Calculated properties

MgCdO2 [Cm], substitutional aluminum impurity at the magnesium site, 2a site (0.26, 0, 0.76), most favorable growth conditions for the defect by r²SCAN with HSE06 band edges (remark: Its formation energy is below zero at every Fermi level, so either the crystal takes up this defect in bulk, or a competing phase that would limit it isn't listed) -> midgap formation energy -1.43 eV